[WC] Ti6BSn2 [#189]: DOS within ~0.2 eV of E_F = 0.670 states/eV per atom
[AM05] C15 V2Zr: DOS within ~0.2 eV of E_F = 1.940 states/eV per atom
[DFT (LDA)] Ti4CN3 [C2/m], +2.4% biaxial strain in the (001) plane: DOS within ~0.2 eV of E_F = 0.371 states/eV per atom
[DFT (LDA)] nickel monosilicide [#59], +3.6% uniaxial strain along [010]: DOS within ~0.2 eV of E_F = 0.260 states/eV per atom, Fermi-surface average of v_F = 5.785 10⁵ m/s, total energy per atom referenced to zero strain = 3.357 meV atom⁻¹, longitudinal stress in uniaxial tension (+) or compression (−) = 3.326 GPa
[DFT-PBE] Al2Ca [#139], on the lattice of CaCd2 (remark: doubtful): DOS within ~0.2 eV of E_F = 0.450 states/eV per atom
[DFT-r2SCAN] Sn3Si5 [Cm], at 8 GPa: DOS within ~0.2 eV of E_F = 0.102 states/eV per atom
[DFT-PBE] Ti3NbC4 [R-3m], on the lattice of Zr3NbC4: DOS within ~0.2 eV of E_F = 0.311 states/eV per atom
[PW91] WVN2 [P63/mmc], +3.6% uniaxial strain along [11-20]: DOS within ~0.2 eV of E_F = 0.298 states/eV per atom